[MACE-MPA-0 (machine-learned potential)] Ta7Cr (space group Pmmm): bulk modulus = 215 GPa
[vdW-DF] Pb7S3Se3Te (space group R3m, #160) (remark: doubtful): mean electron mass = 0.17 electron masses
[DFT-r2SCAN] Ta3NbW2Ag2 (space group Pmm2, #25): energy of formation = 0.21 eV per atom
[DFT-HSE06] BaAu2SiS3Se (space group P1, #1), lattice parameters set to BaAg2SiS3Se values: calculated band gap = 1.05 eV
[MACE-MPA-0 (machine-learned potential)] K2HfTaO6 (space group P4/mmm, #123): lowest optical phonon at the zone centre (negative if imaginary) = -56.72 cm⁻¹
[r2SCAN+D3(BJ)] Nb2O5 (space group P-1, #2), pressurized to 8 GPa: hole mass (harmonic mean over directions) = 1.087 m_e
[DFT-r2SCAN] CaPbHgO2Cl2 (space group Cm, #8): bulk modulus = 48 GPa
[rigid-ion Morse (force field)] Li2BaSiO4 (space group I-42m, #121): lowest optical phonon at the zone centre (negative if imaginary) = 139.0 cm⁻¹
[MACE-MPA-0 (machine-learned potential)] Ba2MgSeO6 (space group Fm-3m, #225): longitudinal speed of sound in a polycrystal = 5.935 km/s, transverse speed of sound in a polycrystal = 3.394 km/s, elastic Debye temperature = 475.7 K
[PET-OMat-S (machine-learned potential)] ε-Ag3Sn, ε_biax = +2% in the (100) plane, all other strains zero: energy relative to the unstrained cell = 6.985 meV/atom, mean in-plane stress, positive in tension = 2.628 GPa
[DFT-r2SCAN] PdAgCu3 (space group C2/c, #15): density = 10.09 g/cm³, mean distance to the nearest neighbour = 2.594 Å, lattice constant a = 4.458 Å, lattice constant b = 13.77 Å, lattice constant c = 4.461 Å, β of the conventional cell = 103.2 °
[r2SCAN+rVV10] SnBr2 (space group P-3m1, #164), lattice parameters set to GeBr2 values: shear modulus (Hill average) = 11.50 GPa, Young's modulus (Hill average) = 31.35 GPa, elastic constant C11 = 53.18 GPa, elastic constant C12 = 25.88 GPa, elastic constant C13 = 32.49 GPa
[OFR2] YPd2P2 (space group P4/nmm, #129): density of states within about 0.2 eV of the Fermi level = 0.283 states/eV per atom
[PET-OMat-S (machine-learned potential)] BeCdHgSe3 (space group P3m1, #156), +0.5% (0001) biaxial strain: volume = 26.0 Å³ per atom
[PBEsol+DMFT] C10H24Cu2N4O8 (space group P-1, #2) (remark: not the ground state): largest lasting moment of a d shell in the paramagnet = 0.820 μB, largest instantaneous moment of a d shell = 0.921 μB
[SevenNet-l3i5 (machine-learned potential)] Mg4CdZnS6 (space group P2/m, #10), pressurized to 2 GPa: volume = 17.8 Å³ per atom
[DFT-PBEsol] Ba3SrMg4 (space group P4/mmm, #123), uniaxial [001] strain of +1.5%: volume = 38.2 Å³ per atom
[DFT-HSE06] RbSnTe2 (space group I4/mcm, #140): density of states within about 0.2 eV of the Fermi level = 0.260 states/eV per atom
[PET-MAD-S 1.6 (machine-learned potential)] BeHg5S4Te2 (space group P3m1) (remark: without LO-TO splitting): top optical phonon = 570 cm⁻¹
[DFT-r2SCAN] CeGa (space group R-3m, #166): density of states within about 0.2 eV of the Fermi level = 1.084 states/eV per atom, mean Fermi velocity = 3.999 10⁵ m/s, energy relative to the Cmcm structure = 300.9 meV/atom
[vdW-DF-cx] MgHf3N4 (space group Pm-3m): Poisson's ratio (Hill average) = 0.208, longitudinal speed of sound in a polycrystal = 6.619 km/s, transverse speed of sound in a polycrystal = 4.017 km/s, elastic Debye temperature = 588.7 K
[DFT-PBEsol] Ni2AgRu4 (space group Imm2): density of states within about 0.2 eV of the Fermi level = 0.994 states/eV per atom
[SevenNet-0 (machine-learned potential)] Ba3Mg3In2Ga (space group P-62m, #189), +1% (11-20) biaxial strain: volume = 33.3 Å³ per atom
[DFT-HSE06] AmBr2 (space group P21/c, #14): net moment = 2.33 μB per atom